First-principles data

- the reaction Mo(CH2CHCH2)Cp(CO)2* + O* → Mo(CH2CHCH2)Cp(CO)* + CO2* on Mo(110) precovered with 4.6 O per nm², 1.75 nm² cell: harmonic transition-state theory on r2SCAN+rVV10//rev-vdW-DF2 (remark: the same calculation in rev-vdW-DF2 missed its lab check on clean surfaces' barriers; the barrier may be too high, as the path starts above the reactants' lowest state; may be too fast, as any rise to the separated fragments isn't counted) log10 of the forward rate constant in s⁻¹ (200 °C, per site at unit coverages) -15.9, log10 of the forward rate constant in s⁻¹ (300 °C, per site at unit coverages) -10.8, log10 of the forward rate constant in s⁻¹ (400 °C, per site at unit coverages) -7.3
- loss of chlorine from Al(N(CH3)2)2Cl* to form Al(N(CH3)2)2* and Cl* on aluminum-terminated NiAl(100): harmonic transition-state theory on rev-vdW-DF2 (remark: this method missed its lab check on barriers) log10 of the forward rate constant in s⁻¹ (200 °C) 6.5, log10 of the forward rate constant in s⁻¹ (300 °C) 7.9, log10 of the forward rate constant in s⁻¹ (400 °C) 8.9, log10 of the backward rate constant in s⁻¹ (300 °C, per site at unit coverages) 9.0, log10 of the reaction probability per collision from the gas (300 °C) 0.0
- reaction Ir(cod)(Cp)* + O* → Ir(cyclo[CCH2CH2CHCHCH2CH2CH])(Cp)* + OH* on Ir(111) precovered with 7.4 O per nm², 1.61 nm² cell, cod: 1,5-cyclooctadiene: harmonic transition-state theory on rev-vdW-DF2 (remark: this method missed its lab check on clean surfaces' barriers; the barrier may be too high, as the path starts above the reactants' lowest state; may be too fast, as any rise to the separated fragments isn't counted) log10 of the forward rate constant in s⁻¹ (200 °C, per site at unit coverages) -0.7, log10 of the forward rate constant in s⁻¹ (300 °C, per site at unit coverages) 1.9, log10 of the forward rate constant in s⁻¹ (400 °C, per site at unit coverages) 3.8
- reaction AlH(Cp)* → AlH* + (Cp)* on Al/Co-terminated CoAl(110): harmonic transition-state theory on r2SCAN+rVV10//rev-vdW-DF2 (remark: the same calculation in rev-vdW-DF2 missed its lab check on barriers; an adsorbate's ring lies on the surface, and has nearly left its metal; the slab's lower magnetic state isn't used) log10 of the forward rate constant in s⁻¹ (200 °C) 3.8, log10 of the forward rate constant in s⁻¹ (300 °C) 5.5, log10 of the forward rate constant in s⁻¹ (400 °C) 6.7
- the reaction AlFI* → AlF* + I* on Al-terminated D023-ZrAl3(110): harmonic transition-state theory on RPBE//rev-vdW-DF2 log10 of the forward rate constant in s⁻¹ (200 °C) 11.5, log10 of the forward rate constant in s⁻¹ (300 °C) 11.7, log10 of the forward rate constant in s⁻¹ (400 °C) 11.9, log10 of the backward rate constant in s⁻¹ (300 °C, per site at unit coverages) 11.0
- the reaction Cu(CH3NC(CH3)NCH2)* → Cu* + CH3NC(CH3)NCH2* on Cu(111): harmonic transition-state theory on RPBE//rev-vdW-DF2 log10 of the forward rate constant in s⁻¹ (200 °C) 5.5, log10 of the forward rate constant in s⁻¹ (300 °C) 6.7, log10 of the forward rate constant in s⁻¹ (400 °C) 7.5, log10 of the backward rate constant in s⁻¹ (300 °C, per site at unit coverages) 9.4
- reaction Rh(hfac)(CO)2* → Rh(CO)2* + hfac* on Rh(111) precovered with 2.5 I per nm², 1.57 nm² cell, hfac: hexafluoroacetylacetonate: harmonic transition-state theory on rev-vdW-DF2 (remark: this method missed its lab check on clean surfaces' barriers; the barrier may be too high, as the path starts above the reactants' lowest state) log10 of the forward rate constant in s⁻¹ (200 °C) 2.5, log10 of the forward rate constant in s⁻¹ (300 °C) 4.5, log10 of the forward rate constant in s⁻¹ (400 °C) 5.9, log10 of the reaction probability per collision from the gas (300 °C, if the layer doesn't block it) 0.0
- the reaction Sc(MeCp)3* → Sc(cyclo[C(CH2)CHCHCHCH])(MeCp)2* + H* on Al/Sc-terminated Al3Sc(111) precovered with 6.9 CH3 per nm², 2.03 nm² cell: harmonic transition-state theory on rev-vdW-DF2 (remark: this method missed its lab check on clean surfaces' barriers; the surface itself rearranges; the layer rearranges into a higher form than its reference, and a lower one may exist; may be too fast, as any rise to the separated fragments isn't counted) log10 of the forward rate constant in s⁻¹ (200 °C) -1.0, log10 of the forward rate constant in s⁻¹ (300 °C) 1.2, log10 of the forward rate constant in s⁻¹ (400 °C) 2.8, log10 of the reaction probability per collision from the gas (300 °C, if the layer doesn't block it) -13.0
- TaF* to Ta* + F* step over Si-terminated TaSi2(10-12) pre-covered by Cl at 3.9 per nm², surface cell area 1.53 nm²: harmonic transition-state theory on rev-vdW-DF2 (remark: this method missed its lab check on clean surfaces' barriers) log10 of the forward rate constant in s⁻¹ (200 °C) -1.7, log10 of the forward rate constant in s⁻¹ (300 °C) 0.8, log10 of the forward rate constant in s⁻¹ (400 °C) 2.5
- surface reaction Ni(CO)4_ads → Ni(CO)3_ads + CO_ads on Ni2Al3(10-11), Al termination: harmonic transition-state theory on optB88-vdW//rev-vdW-DF2 (remark: the same calculation in rev-vdW-DF2 missed its lab check on barriers) log10 of the forward rate constant in s⁻¹ (200 °C) 9.5, log10 of the forward rate constant in s⁻¹ (300 °C) 10.0, log10 of the forward rate constant in s⁻¹ (400 °C) 10.3, log10 of the reaction probability per collision from the gas (300 °C) 0.0
- reaction Hf(N(CH3)2)3N* + H* → Hf(N(CH3)2)2N* + HN(CH3)2* on Hf/N-terminated HfN(100): harmonic transition-state theory on optB88-vdW//rev-vdW-DF2 (remark: the same calculation in rev-vdW-DF2 missed its lab check on barriers; a much lower path may exist) log10 of the forward rate constant in s⁻¹ (200 °C, per site at unit coverages) -12.4, log10 of the forward rate constant in s⁻¹ (300 °C, per site at unit coverages) -8.0, log10 of the forward rate constant in s⁻¹ (400 °C, per site at unit coverages) -4.9, log10 of the backward rate constant in s⁻¹ (300 °C, per site at unit coverages) 1.2
- the reaction Ru(CH2CHCHCH2)(CO)3* → Ru(CH2CHCHCH2)(CO)2* + CO* on Ru(0001) precovered with 7.5 CO per nm², 1.59 nm² cell: harmonic transition-state theory on r2SCAN+rVV10//rev-vdW-DF2 (remark: the same calculation in rev-vdW-DF2 missed its lab check on clean surfaces' barriers; the saddle has no imaginary mode on a rigid slab; may be too fast, as any rise to the separated fragments isn't counted) log10 of the forward rate constant in s⁻¹ (200 °C) 12.3, log10 of the forward rate constant in s⁻¹ (300 °C) 12.4, log10 of the forward rate constant in s⁻¹ (400 °C) 12.5, log10 of the reaction probability per collision from the gas (300 °C, if the layer doesn't block it) 0.0
- the reaction SiH4* → SiH3* + H* on Si/Ti-terminated Ti5Si3(0001): harmonic transition-state theory on RPBE//rev-vdW-DF2 (remark: the program warned about an electronic state; it probably has a faster way to split) log10 of the forward rate constant in s⁻¹ (200 °C) 8.4, log10 of the forward rate constant in s⁻¹ (300 °C) 9.2, log10 of the forward rate constant in s⁻¹ (400 °C) 9.8, log10 of the backward rate constant in s⁻¹ (300 °C, per site at unit coverages) 0.5, log10 of the reaction probability per collision from the gas (300 °C) 0.0
- reaction Al(hfac)Cl2* → AlCl2* + hfac* on Al/Cu-terminated θ-CuAl2(101), hfac: hexafluoroacetylacetonate: harmonic transition-state theory on r2SCAN+rVV10//rev-vdW-DF2 (remark: the same calculation in rev-vdW-DF2 missed its lab check on barriers; the surface itself rearranges; DFT didn't follow the whole path) log10 of the forward rate constant in s⁻¹ (200 °C) 2.8, log10 of the forward rate constant in s⁻¹ (300 °C) 4.6, log10 of the forward rate constant in s⁻¹ (400 °C) 5.9, log10 of the backward rate constant in s⁻¹ (300 °C, per site at unit coverages) 6.5
- reaction Ti(CH3CH(CH3)O)2N* → Ti(CH3CH(CH3)O)N* + CH3CH(CH3)O* on N/Ti-terminated TiN(100): harmonic transition-state theory on optB88-vdW//rev-vdW-DF2 (remark: the same calculation in rev-vdW-DF2 missed its lab check on barriers) log10 of the forward rate constant in s⁻¹ (200 °C) -6.2, log10 of the forward rate constant in s⁻¹ (300 °C) -3.0, log10 of the forward rate constant in s⁻¹ (400 °C) -0.8, log10 of the backward rate constant in s⁻¹ (300 °C, per site at unit coverages) 8.8
- the reaction SiH3CH3* → SiH2CH3* + H* on Co/Si-terminated CoSi(100) precovered with 3.2 Me-amd per nm², 1.56 nm² cell, Me-amd: N,N'-dimethylacetamidinate: harmonic transition-state theory on rev-vdW-DF2 (remark: this method missed its lab check on clean surfaces' barriers; it may split as it lands; the layer has a lower arrangement that the search missed) log10 of the forward rate constant in s⁻¹ (200 °C) 5.8, log10 of the forward rate constant in s⁻¹ (300 °C) 7.0, log10 of the forward rate constant in s⁻¹ (400 °C) 7.9
- reaction Ni(iPr-amd)* → Ni(CH3CH(CH2)NC(CH3)NCH(CH3)CH3)* + H* on Ni/Si-terminated NiSi(010) (axes b < a < c), iPr-amd: N,N'-diisopropylacetamidinate: harmonic transition-state theory on optB88-vdW//rev-vdW-DF2 (remark: the same calculation in rev-vdW-DF2 missed its lab check on barriers; the barrier may be too low, as DFT didn't follow the whole path) log10 of the forward rate constant in s⁻¹ (200 °C) -0.4, log10 of the forward rate constant in s⁻¹ (300 °C) 1.7, log10 of the forward rate constant in s⁻¹ (400 °C) 3.2, log10 of the backward rate constant in s⁻¹ (300 °C, per site at unit coverages) -3.3
- decomposition of SiH3CH3* to SiH2CH3* + H* over silicon-terminated tetragonal WSi2(112) with preadsorbed tungsten (18.5 atoms/nm²), surface cell area 1.24 nm²: harmonic transition-state theory on r2SCAN+rVV10//rev-vdW-DF2 (remark: the same calculation in rev-vdW-DF2 missed its lab check on clean surfaces' barriers; an adsorbed state may be short-lived; it may split as it lands; the barrier may be far too high, as the path may not begin at the reactant's lowest pose; the layer is metastable; the barrier may be far too high, as the top wasn't joined to the reactant; no saddle, as the path falls straight to the products) log10 of the forward rate constant in s⁻¹ (200 °C) 7.1, log10 of the forward rate constant in s⁻¹ (300 °C) 8.1, log10 of the forward rate constant in s⁻¹ (400 °C) 8.7
- AlCpCl2(ads) → AlCpCl(ads) + Cl(ads) on Al/Ir-terminated IrAl (110): harmonic transition-state theory on rev-vdW-DF2 (remark: this method missed its lab check on barriers; an adsorbate's ring lies on the surface, and has nearly left its metal; the saddle has no imaginary mode on a rigid slab) log10 of the forward rate constant in s⁻¹ (200 °C) 8.8, log10 of the forward rate constant in s⁻¹ (300 °C) 9.4, log10 of the forward rate constant in s⁻¹ (400 °C) 9.8, log10 of the backward rate constant in s⁻¹ (300 °C, per site at unit coverages) 9.0
- the reaction Mo(NH)Br4* → Mo(HBr)NBr3* on Mo/N-terminated β-Mo2N(001): harmonic transition-state theory on r2SCAN+rVV10//rev-vdW-DF2 (remark: the same calculation in rev-vdW-DF2 missed its lab check on barriers; no saddle was found on the path) log10 of the forward rate constant in s⁻¹ (200 °C) -3.0, log10 of the forward rate constant in s⁻¹ (300 °C) 0.2, log10 of the forward rate constant in s⁻¹ (400 °C) 2.4, log10 of the backward rate constant in s⁻¹ (300 °C) 9.9
- reaction NiCp(NO)* + H* → Ni(NO)* + CpH* on Ni-terminated δ-Ni2Si(100) (axes b < a < c): harmonic transition-state theory on r2SCAN+rVV10//rev-vdW-DF2 (remark: the same calculation in rev-vdW-DF2 missed its lab check on barriers; an adsorbate's ring lies on the surface, and has nearly left its metal; the saddle is only one stage's, and another may be higher; DFT didn't follow the whole path) log10 of the forward rate constant in s⁻¹ (200 °C, per site at unit coverages) 6.6, log10 of the forward rate constant in s⁻¹ (300 °C, per site at unit coverages) 7.6, log10 of the forward rate constant in s⁻¹ (400 °C, per site at unit coverages) 8.4
- reaction SiBr2* → SiBr* + Br* on Si-terminated ZrSi2(021) (axes c < a < b): harmonic transition-state theory on r2SCAN+rVV10//rev-vdW-DF2 (remark: the same calculation in rev-vdW-DF2 missed its lab check on barriers) log10 of the forward rate constant in s⁻¹ (200 °C) 9.6, log10 of the forward rate constant in s⁻¹ (300 °C) 10.1, log10 of the forward rate constant in s⁻¹ (400 °C) 10.5, log10 of the backward rate constant in s⁻¹ (300 °C, per site at unit coverages) 1.3, log10 of the reaction probability per collision from the gas (300 °C) 0.0
- the reaction SiH2F2* → SiHF2* + H* on Si-terminated Mo5Si3(110): harmonic transition-state theory on rev-vdW-DF2 (remark: this method missed its lab check on barriers; the barrier may be too low, as DFT didn't follow the whole path; it probably has a faster way to split) log10 of the forward rate constant in s⁻¹ (200 °C) 12.4, log10 of the forward rate constant in s⁻¹ (300 °C) 12.4, log10 of the forward rate constant in s⁻¹ (400 °C) 12.4, log10 of the backward rate constant in s⁻¹ (300 °C, per site at unit coverages) 6.4, log10 of the reaction probability per collision from the gas (300 °C) 0.0
- the reaction CH3C(C)CH* → CH3CCH* + C* on Al/Ru-terminated RuAl(110): harmonic transition-state theory on r2SCAN+rVV10//rev-vdW-DF2 (remark: the same calculation in rev-vdW-DF2 missed its lab check on barriers; the slab's lower magnetic state isn't used) log10 of the forward rate constant in s⁻¹ (200 °C) 4.4, log10 of the forward rate constant in s⁻¹ (300 °C) 5.9, log10 of the forward rate constant in s⁻¹ (400 °C) 7.0, log10 of the backward rate constant in s⁻¹ (300 °C, per site at unit coverages) -1.2